Pd$_{2}$KF$_{5}$ in Imma was studied in r²SCAN, where its maximum altermagnetic splitting ΔE$_{max}$ equals 0.34 eV, its avg. altermagnetic splitting ΔE$_{avg}$ equals 0.047 eV and its energy by which the lowest altermagnetic ordering is favored over its best non-AM competitor equals 0.4 meV per magnetic atom.
Within r²SCAN, Co2ZrGe in Fm-3m is found to have a highest magnetic moment on any atom of 1.21 μB, a saturation magnetic polarisation J$_{s}$ of 0.42 T, an absolute DOS spin polarization at E$_{F}$ of 100 % and an E(lowest non-FM order) − E(FM) of 139.7 meV per magnetic atom.